First-principles data

r2SCAN predicts that Ca3Ta2S8 (P21/c) has an E_f of -1.67 eV per atom. r2SCAN predicts that Pt₃In₇ intermetallic (Im3̄m, #229) has an E_f of -0.54 eV per atom. r2SCAN+rVV10 predicts that cesium aluminum telluride (CsAlTe₂) (I4/mcm, #140) has an E_f of -0.98 eV per atom. r2SCAN+rVV10 gives barium magnesium hydride (Ba₂MgH₆) (P3̄m1, #164) an E_f of -0.60 eV per atom. r2SCAN gives AcIrIn₅ intermetallic (P4/mmm, #123) an E_f of -0.47 eV per atom. HSE06 predicts that lithium telluride (Li₂₈Te₁₇) (I4̄3m, #217) has an E_f of -1.03 eV per atom. r2SCAN+rVV10 gives Ba₅SrC₁₂O₁₂N₁₂ (R3, #146) an E_f of -1.40 eV per atom. r2SCAN+rVV10 predicts that AgSbP2Se6 (R3) has an E_f of -0.19 eV per atom. r2SCAN+rVV10 predicts that MgAsSe₂I (C2/m, #12) has an E_f of -0.71 eV per atom. HSE06 gives aluminum selenide (AlSe) (P6₃/mmc, #194) an E_f of -0.85 eV per atom. r2SCAN predicts that La6TlPb (Fm-3m) has an E_f of -0.41 eV per atom. r2SCAN gives Y2Zr3O9 (P1) an E_f of -3.77 eV per atom. r2SCAN+rVV10 predicts that AgSb5S8 (P-1) has an E_f of -0.29 eV per atom. r2SCAN predicts that LiMgSCl (Pmn21) has an E_f of -1.82 eV per atom. r2SCAN predicts that SrAu₂Zn₂ intermetallic (I4/mmm, #139) has an E_f of -0.56 eV per atom. HSE06 predicts that rubidium lithium yttrium fluoride (Rb₂LiYF₆) (Fm3̄m, #225) has an E_f of -3.46 eV per atom.